Calculated properties

When ordered Cs$_{0.5}$Rb$_{0.5}$CdBr$_3$ in Fm$\bar{3}$m is calculated with DFT-PBEsol (remark: doubtful: the cell and its end members may not have kept one structure), the energy of mixing from CsCdBr3 and RbCdBr3 in the Pm-3m structure is 0.133 meV/atom.